Computed values

Within r2SCAN, the neutral V(Ti) defect (next to 4 Ni, 6 Si and 2 Ti) in HfNi3Si5Ti3 (space group Pm) (cell size N_atoms = 24) is found to have a density of electronic states g(E) within roughly 0.4 eV on either side of the Fermi level of 0.578 states/eV per atom.

The neutral V(Nb) defect in NbW3 (space group P42/mmc) (32-atom supercell, Nb-rich conditions) was studied in HSE06 (remark: doubtful: it includes the strain energy of another functional's geometry), where its formation enthalpy equals 3.46 eV.

A sheet of LaPtI (space group P-3m1) (2 layers) was studied in r²SCAN+rVV10, where its EA equals 3.94 eV.

The neutral V(Sb) defect (next to 2 Sc and 4 Y) in Sb8Sc3Y5 (space group R-3m) (supercell size: 32 atoms, reference: pure elements) was studied in HSE06 (remark: doubtful: it includes the strain energy of another functional's geometry), where its formation enthalpy equals 3.29 eV.

The neutral V(In) defect (next to 5 In) in BaIn6Zn (space group P4/mmm) (supercell size: 32 atoms, reference: pure elements) was studied in HSE06 (remark: doubtful: it includes the strain energy of another functional's geometry), where its formation enthalpy equals 0.24 eV.

Within SG4, B3C2Hf15N10 (space group C2/m) (dopants on nearby sites) (remark: doubtful: it includes the strain energy of another functional's geometry) is found to have a pair interaction energy E_int (negative values indicate attraction) of 0.062 eV.

The (10-10) surface of RuB (space group P63/mmc) (12.3 Å film) was studied in HSE12s, where its density of electronic states g(E) within roughly 0.2 eV on either side of the Fermi level equals 0.278 states/eV per atom.

Within r2SCAN, C substituting for O in ilmenite CdSnO3 (space group R-3) (1 in 24) is found to have a lattice parameter a of 5.514 Å, a lattice constant c of 15.00 Å, a mean distance between the dopant and its 3 nearest neighbours of 2.222 Å and a ΔV/V (per-atom volumes) of 0.859 %.

Within PBEsol, Nb3Pt2Ta2Ti (space group C2) is found to have a R at 589 nm of 66.96 %, a 589 nm refractive index of 3.978, an imaginary part of the refractive index at 589 nm of 4.835, a 193 nm refractive index of 1.623 and an imaginary part of the refractive index at 193 nm of 2.745.

Within HSE06, Sr2ZnHgO4 (space group P2/m) is found to have a mean atomic volume of 19.9 Å3/atom.

a Br4I2Rb2Te(101) slab (space group I4/m) (19.1 Å thick) was studied in r²SCAN+rVV10, where its EA equals 4.09 eV.

Within MVS, an AuCdCs2O(010) slab (space group P21/m) (9.7 Å thick) is found to have an EA of 1.74 eV.

Within rVV10, a free-standing 2D crystal of At2CLu2 (space group P-3m1) (3L) is found to have a density of electronic states g(E) within roughly 0.2 eV on either side of the Fermi level of 0.104 states/eV per atom.

The neutral H(i) defect in AgCuSnTe3 (space group P21/m) (cell size N_atoms = 24) was studied in r2SCAN, where its density of electronic states g(E) within roughly 0.4 eV on either side of the Fermi level equals 0.351 states/eV per atom.

Within PBEsol, CdTe5Zn4 (space group I-4) is found to have an electron band mass of 0.08 m0.

The neutral Si(Pt) defect in Nb2PtSi2 (space group P4/mbm) (cell size N_atoms = 30) was studied in PBEsol, where its density of electronic states g(E) within roughly 0.4 eV on either side of the Fermi level equals 0.546 states/eV per atom.

FePdSb4 (space group P21/c) was studied in PBEsol+DMFT, where its largest long-lived d-shell local moment in the paramagnetic state equals 0.448 Bohr magnetons, its largest unscreened (instantaneous) d-shell local moment equals 1.717 Bohr magnetons and its m*/m_band equals 1.335.

Within r2SCAN, N4TaTi4V3 (space group I4mm) (remark: doubtful: the cell and its end members may not have kept one structure) is found to have an enthalpy of mixing ΔH_mix from the P4/nmm end members TiVN and TiTaN of 32.65 meV atom⁻¹.

A free-standing 2D crystal of BrCoS (space group C2/m) (2L) was studied in rev-vdW-DF2 (remark: doubtful: two programs disagree under rev-vdW-DF2), where its computed bandgap energy equals 0.57 eV.

The neutral V(Ga) defect (site 3 of 3) in As2Ga3In2P3 (space group R3m) (supercell size: 40 atoms, reference: pure elements) was studied in HSE06 (remark: doubtful: it includes the strain energy of another functional's geometry), where its formation enthalpy equals 5.13 eV.

Within r²SCAN+D3(BJ)-ATM, the P(O) defect (3-fold site) in fergusonite LuNbO4 (1 out of 16) is found to have a ΔE_sub of 7.95 eV.

Within rev-vdW-DF2, GeMgN2 (space group I-42d) is found to have an electron band mass of 0.24 m0.

The neutral v(Ru) defect in CoRuSi3V (space group R3m) (cell size N_atoms = 24) was studied in r2SCAN, where its density of electronic states g(E) within roughly 0.4 eV on either side of the Fermi level equals 0.463 states/eV per atom.

Within r2SCAN, Pt3Te2 (space group R32) is found to have a density of electronic states g(E) within roughly 0.2 eV on either side of the Fermi level of 0.296 states/eV per atom.